Compound & Symmetry & System & Functional & Remark & Result \\
\hline
inward diffusion of O at the Ru/Si-terminated CsCl-type RuSi(110) surface & - & oxygen at 1.4 atoms per nm², moving from its lowest energy minimum at depths up to 2.15 Å to its lowest at depths of 2.15 to 4.3 Å & RPBE on rescaled rev-vdW-DF2 geometries & not checked against measurements & overall barrier height excluding zero-point energy 0.77 eV \\
Al + Au system (two neutral atoms in free space) & - & lowest state identified, spin-unrestricted SCF & scalar-relativistic ωB97M-V & unlike r2SCAN's & Nα − Nβ at R = 0.6 Å 0.00; Nα − Nβ at R = 0.7 Å 0.00; Nα − Nβ at R = 1.2 Å 0.00 \\
bare amorphous HfO2 & - & reaction Hf(hfac)2* + Hhfac(g) → Hf(hfac)3* + H* (on O) at a top Hf atom (originally bonded to 5 O), 1.19 nm² cell & rev-vdW-DF2//r2SCAN+rVV10 & not checked against measurements; a state may be metastable; crowded by its periodic images; one patch of a glass that a learned potential made & energy change on ligand uptake -1.37 eV \\
dissociative ionization of gaseous RuO3F into RuO3 + F⁺ + 2 e⁻ by electron impact & - & - & r2SCAN-D4//ωB97X-D3(BJ) & not checked against measurements & thermochemical onset at 0 K 21.04 eV \\
N(CH3)3_ads → CH3N(CH2)CH3_ads + H_ads on aluminum-terminated RuAl(100) & - & - & harmonic transition-state theory on r2SCAN+rVV10//rev-vdW-DF2 & the same calculation in rev-vdW-DF2 missed its lab check on barriers & log10(kf/s⁻¹) at 200 °C -1.1; log10(kf/s⁻¹) at 300 °C 1.3; log10(kf/s⁻¹) at 400 °C 3.0; log10 of the site-normalized backward rate constant in s⁻¹ at unit coverages, 300 °C 1.9; log10 of the reactive sticking coefficient at 300 °C -6.9 \\
amorphous multicomponent oxide with In, Ga and Zn cations in a mole ratio of 1:3:2 & - & O atom (bonded to 2 Ga and 1 Zn; 2.97 Å from the defect) at interstitial H (charge -1; as H on metal; nearest metals Zn at 1.7 Å, Zn at 2.1 Å, Ga at 2.5 Å, In at 3.2 Å and Zn at 3.4 Å) & r²SCAN & not checked against measurements; a learned potential made the glass; usually not the lowest form at this charge; without the cell's charged background, about 0.2 eV higher per unit of positive charge; with the core hole its sign may differ & O 1s BE shift (initial state only) vs. mean O BE of the defect-free film -0.36 eV; initial-state chemical shift of the O 1s XPS binding energy from the same atom's defect-free value -0.14 eV \\
breakdown of CHCHO already adsorbed on iridium (111) into HCO* and CH* & - & - & RPBE//rev-vdW-DF2 & - & ETS − EIS, with the adsorbed reactant as initial state 0.66 eV \\
sinoite (Si2N2O) & - & complex of antisite oxygen on the nitrogen sublattice and a silicon monovacancy, charge +1, atom: O with 2 Si at 1.63 to 1.65 Å, part of the defect & r2SCAN ΔSCF & such values missed their lab check & O 1s binding energy shift with respect to the pristine bulk 0.82 eV; initial-state component of the oxygen 1s XPS chemical shift, referenced to the defect-free host 0.74 eV; final-state relaxation contribution to the O 1s BE shift from the perfect-lattice value 0.08 eV \\
gas-phase reaction Si(iBu)F3 → SiHF3 + Me2C=CH2 & - & - & PBE0-D3(BJ) & not checked against measurements & reaction enthalpy at 298 K 133.5 kJ mol⁻¹; ΔS_rxn at 298 K and 1 bar 158 J/(mol K) \\
interstitial F in a non-crystalline In-Ga-Zn mixed oxide (In:Ga:Zn = 1:2:1 by moles of metal) & - & site of a twofold-coordinated fluoride anion at charge -1, F–Ga distances of 1.97 and 2.02 Å, Fermi energy at the conduction band edge, with respect to ½F2 & HSE06 (relaxed in HSE06) & a learned potential made the glass; not checked against measurements; one site in one model & formation energy in charge state -1 -3.48 eV \\
cubic cobalt silicide CoSi2 & Fm-3m, #225 & free-standing (110) slab, 1.13 nm thick,, 6 atomic planes, ordered array of 5 O adatoms per nm² on the upper surface & r²SCAN & not checked against measurements & E_ads per O atom (vs. ½ O2, negative = exothermic, ZPE excluded) -3.69 eV \\
zinc-blende InAs & F-43m & Al on In's site, neutral, 1e20 defects/cm³ & HSE06 (partly with r2SCAN force constants) + T-matrix and Boltzmann transport & the same calculation in r2SCAN missed its lab check & LTC at 300 K with the defect modelled solely by its mass difference ΔM 22.0 W/m·K; lattice thermal conductivity at 300 K with defect scattering from force-constant changes only 24.8 W/m·K \\
surface reaction RhCl(CO)2* + AlCl3* ⟶ AlCl4* + Rh(CO)2* on the Al/Rh-terminated RhAl(110) slab & - & - & optB88-vdW//rev-vdW-DF2 & this method puts whole depositions too far uphill & ΔrE for separately adsorbed species -0.40 eV \\
unpassivated AlN(10-10) surface & - & etch step (*Cl)2(*N)AlCl → the surface without it + AlCl3(g) (AlCl3 leaving; once the site has reacted with 3 Cl2), 0.93 nm² surface cell & HSE06-D3(BJ)//r2SCAN+rVV10 & not checked against measurements; no saddle was found & activation energy 2.76 eV \\
NbSi2(10-12) slab with one Sn atom substituted at the Nb site 4.1 Å below its Si-terminated surface & - & - & r2SCAN+rVV10 on rescaled rev-vdW-DF2 geometries & the same calculation in rev-vdW-DF2 missed its lab check on pure metals & ΔE_sub for host + α-Sn(s) → Sn-substituted host + Nb(s) 4.91 eV \\
Al(C2H5)3 adsorbed on Al-terminated θ-CuAl2(001) precovered with 1.1 dmap per nm² & - & 1.83 nm² cell, dmap: 1-dimethylamino-2-propoxide & r2SCAN+rVV10//rev-vdW-DF2 & the same calculation in rev-vdW-DF2 missed its lab check on clean surfaces; it may split as it lands; the clean surface's cell may differ in width & adsorption energy relative to that on the clean surface (positive = destabilized) 0.04 eV \\
O vacancy in monoclinic HfO2(010) stack with TiN(001) electrodes and 3.7 extra O per nm² & - & N = 9.4×10¹³ cm⁻², m-HfO2 site coordinated to 3 Hf, 6.7 Å from the electrode's outermost plane at interface 2 & HSE & one site in one model; includes a wider rearrangement of the stack; a lone defect's would differ; not checked against measurements & E_f at the electrode's EF (O2 molecule reference) 5.78 eV; ΔE for O scavenging from this site into an inner N site of the electrode, displaced N towards or into the interface (negative if favourable) 6.81 eV; E_scav(O), this site → pre-existing V_N in the electrode (negative = exothermic) 1.98 eV; ΔE_seg of O from this site to the nearer interface (negative = favourable) 3.54 eV \\
the gas-phase dissociation SnO(OH)2⁻ → Sn(OH)2 + O⁻ & - & - & ωB97M-V//ωB97X-D3(BJ) & not checked against measurements & dissociation energy D_0 3.03 eV \\
aqueous In–P oxidation reaction between Cl2 and the In(OH)2(H2O)–PH2 molecular cluster model of InP & - & 3 additional explicit water molecules, 1 M etchant, stepwise oxidation & ωB97M-V/C-PCM//B3LYP-D4 & this method missed its lab check; in ωB97M-V/SMD it lies below a neighboring minimum, so is no barrier from that side; includes the metal's uptake of water; the metal may hold too few waters & Gibbs energy of the first transition state relative to the separated reactants (P-Cl forms and Cl-Cl breaks, 25 °C) -7.8 kJ/mol \\
amorphous Al2O3 with 7.2 OH per nm² & - & full inhibitor layer of 2,2,6,6-tetramethyl-3,5-heptanedione (enol) (bound by Hthd + OH* → C11H19O2* + H2O), 1.11 nm² cell, 1.8 molecules per nm² & r2SCAN+rVV10 & this method missed its lab check on layers' densities and losses; one patch of a glass that a learned potential made; the slab has a lower form & average reaction energy per molecule -0.86 eV; adsorption reaction energy of the weakest-bound molecule in the layer (negative = exothermic) -0.84 eV \\
ZB GaAs & - & phosphorus atom occupying a gallium lattice site, charge-state-specific ground-state geometry & HSE & - & trace of the relaxation volume tensor for q = +1, EF at the VBM 2.6 Å3; V_rel (q = +1, EF = CBM) 21.4 Å3; strain derivative of the defect formation energy, dE_f/dε, for biaxial tension in the (001) plane, q = +1, EF at the VBM -14 meV/%; rate of change of formation energy with axial tensile strain, stress applied along [110] only, charge +1, electron chemical potential at the valence band maximum -7 meV/% \\
dissociation of adsorbed CFCOH into adsorbed CFCO and H on Rh(211) & - & - & RPBE//rev-vdW-DF2 & not checked against measurements & ΔrE for separately adsorbed species -0.27 eV \\
Mo(CH2CHCH2)Cp(CO) adsorbed on Mo(111) & - & - & r2SCAN+rVV10//rev-vdW-DF2 & the same calculation in rev-vdW-DF2 missed its lab check & ΔE_form (ref. Mo(s), CH4(g), H2O(g), H2(g)) 7.18 eV \\
SiH2Cl2* on Si-terminated C54-TiSi2(111) precovered with 8.8 Si*/nm² & - & surface cell area 1.36 nm² & RPBE//rev-vdW-DF2 & the same calculation in rev-vdW-DF2 missed its lab check on clean surfaces; an adsorbed state may be short-lived; it binds differently on the clean surface & adsorption energy relative to that on the clean surface (positive = destabilized) -0.14 eV \\
wurtzite CdS & P63mc & interstitial Mg & r2SCAN+rVV10 with HSE06 band edges + a hydrogenic model with r2SCAN's band mass & a lower state may be missing & double donor level (+/2+) above Ev 2.11 eV; double donor level (+/2+) below Ec 0.12 eV; donor level (0/+) above Ev 2.20 eV; donor ionization energy (0/+) 0.03 eV \\
the gas-phase reaction SbH2(vinyl) → SbH3 + C2H2 & - & - & ωB97M(2)//PBE0-D3(BJ) & not checked against measurements & enthalpy of activation, ΔH‡, at T = 298 K for one step 318.3 kJ mol⁻¹ \\
gas-phase dissociative electron attachment e⁻ + InMe2(hfac) → InMe(hfac)⁻ + CH3 & - & hfac: hexafluoroacetylacetonato & r2SCAN-D4//ωB97X-D3(BJ) & not checked against measurements & thermochemical onset at 0 K 0.34 eV \\
Pca21-phase ZrO2 doped with 6.25% Gd and 3.12% Ge (cation-site basis) and containing 1.56% compensating O vacancies (O-site basis) & - & cell relaxed to zero stress, single Zr29Gd2GeO63 SQS, all units switched together through Pbcm, oxygen penetrating the cation planes & HSE06 on r2SCAN+rVV10 geometries & 4f levels left out & calculated band gap Eg (at the transition state) 4.99 eV \\
gas-phase reaction B(allyl)Cl2 → BCl2 + allyl & - & - & ωB97M(2)//PBE0-D3(BJ) & not checked against measurements & bond dissociation enthalpy at 298 K 378.7 kJ mol⁻¹ \\
cubic Cu & Fm-3m, #225 & vacancy-mediated jump of one Ag solute atom into an adjacent vacant Cu site, hop length 2.53 Å, hop vector (0, 0.5, 0.5) in units of the lattice vectors a, b, c & r²SCAN & not checked against measurements & migration barrier 0.58 eV \\
amorphous In-Ga-O with In:Ga = 1:2 & - & O atom (bonded to 2 In and 2 Ga; 2.90 Å from the defect) at interstitial H (charge -1; as a hydroxyl; nearest metals In at 2.6 Å, In at 2.8 Å, Ga at 2.9 Å, Ga at 3.0 Å and Ga at 3.4 Å) & HSE06 on r2SCAN geometries & such values missed their lab check; a learned potential made the glass; metals trap two of the electrons, and in HSE06 such forms are almost never as stable as charge +1; the sign means little, as η is near 1 & ¹⁷O quadrupole coupling C_Q (eQV_zz/h) 1.89 MHz \\
α-quartz SiO2 & P3221, #154 & complex of a magnesium atom occupying a silicon lattice site and a phosphorus atom occupying a silicon lattice site, q = 0, S = 1/2, approximately C1 symmetry & r2SCAN on HSE06 geometries & HSE06, which gave the structure, may spread the hole too far & total spin population on the Mg atoms -0.01 electrons; total spin population on the O atoms 1.02 electrons; total spin population on the P atoms 0.00 electrons; total spin population on the Si atoms -0.01 electrons \\